DFT results

Calculations on a single N atom inserted into amorphous Ir45Ta55 (mean over cells, no tunneling) with r2SCAN + harmonic transition-state theory (remark: not checked against measurements; for H in metallic glasses such barriers are mostly above the measured ones; a learned potential made the glass; may be off by several orders of magnitude) yield a lg(D/(m²·s⁻¹)) at 25 °C of -56.7, a lg(D/(m²·s⁻¹)) at 100 °C of -46.6 and a lg(D/(m²·s⁻¹)) at 400 °C of -28.8.
Calculations on He migration by the interstitial mechanism in WSi2 (space group I4/mmm) (in the slowest direction, along [001]) with RPBE + harmonic transition-state theory on rescaled r2SCAN geometries and vibrations (remark: not checked against measurements; most of the impurity would be trapped at vacancies, so a measured diffusivity would be lower) yield a base-10 logarithm of the diffusivity D (m²/s) at 100 °C of -24.1, a base-10 logarithm of the diffusivity D (m²/s) at 400 °C of -15.7, a base-10 logarithm of the diffusivity D (m²/s) at 800 °C of -11.8, an Arrhenius activation energy E_a of diffusion at 400 °C of 1.40 eV and a log₁₀[D₀/(m² s⁻¹)] at 400 °C of -5.3.